DFT-HSE06 run on tetragonal La2Ir4ZnGe3 (P-4m2, #115), neutral vacancy on the iridium sublattice (site 1 of 3), cell size N_atoms = 30 finished: density of electronic states g(E) within roughly 0.4 eV on either side of the Fermi level = 0.440 states/eV per atom
DFT-r2SCAN run on hexagonal CaZnGe (P-6m2, #187) finished: density of electronic states g(E) within roughly 0.4 eV on either side of the Fermi level = 0.223 states/eV per atom
r2SCAN+D3(BJ)-ATM run on Mg3Au12In (P4/mmm) finished: density of electronic states g(E) within roughly 0.4 eV on either side of the Fermi level = 0.305 states/eV per atom
r2SCAN+SOC run on monoclinic Hf2Ti6C5 (Cm, #8), neutral vacancy on the titanium sublattice (site 3 of 4), cell size N_atoms = 26 finished: density of electronic states g(E) within roughly 0.4 eV on either side of the Fermi level = 0.539 states/eV per atom
DFT-r2SCAN run on tetragonal SrRhGeSi2 (I4mm, #107), neutral vacancy on the strontium sublattice, cell size N_atoms = 25 finished: density of electronic states g(E) within roughly 0.4 eV on either side of the Fermi level = 0.412 states/eV per atom
DFT-HSE06 run on triclinic Pd5Al2 (P-1, #2) finished: density of electronic states g(E) within roughly 0.4 eV on either side of the Fermi level = 0.289 states/eV per atom
BEEF-vdW run on Sr2Ag4BiSb3 (P-4m2) finished: density of electronic states g(E) within roughly 0.4 eV on either side of the Fermi level = 0.266 states/eV per atom
SG4 run on orthorhombic WIr2Rh (Amm2, #38), gold-on-iridium substitution (site 2 of 3), substituted fraction x = 1/16 finished: density of electronic states g(E) within roughly 0.4 eV on either side of the Fermi level = 0.634 states/eV per atom
DFT-HSE06 run on orthorhombic Sr2CaPd3Sb4 (C222, #21), lithium-on-palladium substitution (8-fold site), substituted fraction x = 1/9 finished: density of electronic states g(E) within roughly 0.4 eV on either side of the Fermi level = 0.364 states/eV per atom
DFT-r2SCAN run on tetragonal PtAu2Zn (P4/mmm, #123), neutral vacancy on the gold sublattice, cell size N_atoms = 32 finished: density of electronic states g(E) within roughly 0.4 eV on either side of the Fermi level = 0.202 states/eV per atom
DFT-HSE06 run on hexagonal Zr2Se (P6_3/mmc, #194), sulfur-on-selenium substitution, substituted fraction x = 1/8 finished: density of electronic states g(E) within roughly 0.4 eV on either side of the Fermi level = 0.447 states/eV per atom
HSE06+D3(BJ) run on trigonal NbPtS4 (P-3m1, #164) finished: density of electronic states g(E) within roughly 0.4 eV on either side of the Fermi level = 0.249 states/eV per atom